crystal; symmetry; case; theory; remark; calculated band gap Eg [eV]; expt.
Cr3Pd; Pm-3n; -; HSE; -; 0.00; -
NbAu2Ag; R3m; (11-20) surface, 4.4 Å film; r²SCAN; -; 0.00; -
Ni2YSb2; -; (100)-oriented film, roughly 9 angstroms thick, using the ordered phase's crystallographic axes, outermost nickel atoms replaced by iron; HSE; -; 0.00; -
InCu3Au2; P-62m; -; optPBE-vdW; -; 0.00; -
Ni2TiHfSi2; Amm2; -; optPBE-vdW; -; 0.00; -
PtSn2Se4S2; C2/m; -; HSE06+D3; -; 1.36; -
Ni2FeNb (1 0 0); I4/mmm; t_film = 5.4 Å; GGA-PBEsol; -; 0.00; -
La3As2S (0 1 0); Immm; t_film = 9.0 Å; HSE; -; 0.00; -
Al2CuNi3 (1 1 0); P4/mmm; t_film = 8.2 Å; HISS; -; 0.00; -
Zn2BeSeTe2; P3m1; -; HSE; -; 1.82; -
Al2PdPtLa (1 0 0); P4/nmm; t_film = 4.4 Å; r²SCAN+SOC; -; 0.00; -
Al6AgSr; P4/mmm; -; HSE12s; -; 0.00; -
Sn2S3Te; Pmc21; sheet, 2 layers; r²SCAN+D3(BJ); -; 0.00; -
Ga6NiCo5 (0 1 0); Cmmm; t_film = 12.0 Å; HSE; -; 0.00; -
Nb7S12; C2/m; two-dimensional crystal, 2-layer; PBEsol+DMFT; -; 0.00; -
Nb4GeSe8; C2/m; two-dimensional crystal, 2-layer; HSE; -; 0.00; -
Ni2PtFe (1 0 0); I-4m2; t_film = 5.4 Å; HSE; -; 0.00; -
GaRuMg (1 0 0); Amm2; t_film = 6.3 Å; mBEEF; -; 0.00; -
Ga6PAs5 (1 0 0); C2; t_film = 17.9 Å; HSE12; -; 1.76; -
SnTiSe4; C2/m; two-dimensional crystal, 2-layer; TM; -; 0.00; -
InTi2N MAX phase; -; -; GGA-PBEsol; -; 0.00; band gap = 0 eV (Cr2AlC type, a metal, no gap)
Ga3PtSr (1 0 0); Cmcm; t_film = 9.4 Å; rev-vdW-DF2; -; 0.00; -
CsClF6; R-3; -; GW (G0W0 from HSE06); -; 7.21; -
RuGeSi; P4/nmm; (001) surface, 10.7 Å film; HSE; -; 0.00; -
Zn2Hg2SeTe3 (11-20); P3m1; t_film = 8.7 Å; GGA-PBEsol; -; 1.17; -
Ag2TeI6; P-31m; two-dimensional crystal, 4-layer; PBEsol+D3(BJ); -; 1.30; -
MgAg2SnSe4; C2; -; r²SCAN; -; 0.74; -
Y6BSe3S2 (0 1 0); C2/m; t_film = 5.9 Å; MVS; -; 0.00; -
NaAg3ZrSe4; P-43m; -; HSE; -; 2.10; -
Y3Li5; Amm2; -; HSE; doubtful; 0.00; -
AlIn2Ga3PAs5; R3; -; HSE; -; 0.97; -
Al2Ti; Pmmn; -; r²SCAN; -; 0.00; -